{"compound": "MnFe₂Co₂(010) surface", "space_group": "Imm2, orthorhombic", "system": "3.5 Å film", "method": "DFT (PBEsol)", "density of states within about 0.2 eV of the Fermi level [states/eV per atom]": 1.269, "spin polarisation near the Fermi level [%]": -56.59, "largest spin moment on one atom [μB]": 3.075}
{"compound": "Hf2Zr2CN3", "space_group": "R3m", "system": "(11-20) surface, 4.8 Å film", "method": "DFT (PBEsol)", "density of states within about 0.2 eV of the Fermi level [states/eV per atom]": 0.549}
{"compound": "MgScPtSi(101̄0) surface", "space_group": "P6₃mc, hexagonal", "system": "11.2 Å film", "method": "DFT (LDA)", "density of states within about 0.2 eV of the Fermi level [states/eV per atom]": 0.360}
{"compound": "theta-TaN(112̄0) surface", "space_group": "P6̄m2, hexagonal", "system": "4.4 Å film", "method": "DFT (PBEsol)", "density of states within about 0.2 eV of the Fermi level [states/eV per atom]": 0.999}